Simulation summary

Compound, Symmetry, Case, Method, Remark, Result
CaH2S2, #164, on the lattice of SrH2S2, r²SCAN+rVV10, -, elastic stiffness constant C33 10.71 GPa; elastic stiffness constant C44 6.21 GPa; ν_VRH 0.176
Sr4Ag3Ga, #25, -, DFT-PBEsol, -, Debye temperature Θ_D from the average sound velocity 179.1 K
Gd4Fe3CoSi4, I-42m, -, DFT-PBEsol, -, formation enthalpy -0.73 eV per atom
YHfZr6Cu4, #107, -, MACE-MPA-0 (machine-learned potential), without LO-TO splitting, highest optical phonon frequency at Γ 179 cm-1
BeHg3S4, #215, -, hybrid DFT (HSE06), -, a 5.645 Å; density 6.821 g cm⁻³; average nearest-neighbor distance ⟨d_NN⟩ 2.300 Å; shortest center-to-vertex distance in the Hg coordination polyhedron 2.560 Å; maximum distance from Hg to its first-shell neighbors 2.560 Å
ScPb2TaO6, P4/mmm, at 16 GPa, DFT (r2SCAN), doubtful, conduction-band effective mass 0.45 m_0
Mg2Cd2S3Se, #35, -, DFT (r2SCAN), -, G_VRH 18.26 GPa; Hill-averaged Young's modulus 49.58 GPa; ν_VRH 0.357; longitudinal sound speed in the polycrystalline material 4.681 km/s; aggregate shear-wave velocity V_S 2.205 km/s
Ti2CrN, #160, -, MACE-MPA-0 (machine-learned potential), -, lowest zone-centre optic mode frequency (negative when imaginary) 38.09 cm-1
ScU3Cu8Si8, #107, +4.5% biaxial strain in the (001) plane, DFT-PBEsol, -, out-of-plane strain normal to (001) -5.240 %
Fe3Co2Pt6Ni, #38, at 1.5 GPa, DFT (r2SCAN), -, calculated energy gap 0.00 eV
MgHgZn2Te4, #40, -, hybrid DFT (HSE06), -, average volume per atom 31.7 Å³/atom
ordered Cr4In0.5Ga0.5, #83, +1.5% shear strain between [110] and [001], DFT-PBEsol, -, average nearest-neighbor distance ⟨d_NN⟩ 2.432 Å; shortest center-to-vertex distance in the In coordination polyhedron 2.662 Å; maximum distance from In to its first-shell neighbors 2.931 Å
Al8PAs3Sb4, #5, -, MACE-MPA-0 (machine-learned potential), without LO-TO splitting, highest optical phonon frequency at Γ 366 cm-1
Zr2TiWSi4, Pm, -, DFT (r2SCAN), -, a 5.117 Å; b-axis lattice constant 3.739 Å; unit-cell edge length c 6.663 Å; density 6.863 g cm⁻³; average nearest-neighbor distance ⟨d_NN⟩ 2.525 Å; β (conventional cell) 92.08 deg
Na4SnPb3Br12, I4/m, -, MACE-MPA-0+D3(BJ) (machine-learned potential), -, lowest zone-centre optic mode frequency (negative when imaginary) -78.66 cm-1
HfSnO4, #115, -, DFT-PBEsol, -, formation enthalpy -2.64 eV per atom
InB6N4Sb3, #44, -, DFT (r2SCAN), -, "density 5.943 g cm⁻³; average nearest-neighbor distance ⟨d_NN⟩ 1.909 Å; a 3.197 Å; b-axis lattice constant 3.201 Å; unit-cell edge length c 32.82 Å; ⟨d_NN⟩ (Sb site, 4-fold coordination) 2.174 Å"
Fe2Co9Pd, #156, -, EAM (force field), -, G_VRH 54.48 GPa; Hill-averaged Young's modulus 147.5 GPa; elastic stiffness constant C11 236.6 GPa; elastic stiffness constant C12 152.2 GPa; elastic stiffness constant C13 108.1 GPa; elastic stiffness constant C33 306.9 GPa
Pt4Te, #114, -, DFT-PBEsol, -, average volume per atom 17.0 Å³/atom
Sc2CrAuC, #65, spins parallel, DFT-PBEsol, -, calculated energy gap 0.00 eV
MoCu3RuNi3, #38, -, SevenNet-0 (machine-learned potential), -, aggregate shear-wave velocity V_S 2.383 km/s; Debye temperature Θ_D from the average sound velocity 347.1 K
TaV2Cr4Mo, #47, -, DFT (r2SCAN), -, formation enthalpy 0.14 eV per atom
silane, #15, at 4 GPa, vdW-DF3-opt1, -, average volume per atom 8.7 Å³/atom
TiMoReS6, P3m1, -, hybrid DFT (HSE06), -, total magnetic moment per atom 0.02 μB per atom